At the r2SCAN level, Sc2AuN (space group Cmcm) shows a real relative permittivity (n² − k²) at 633 nm of 5.3 and an imaginary part of the dielectric constant at a wavelength of 633 nm of 9.0.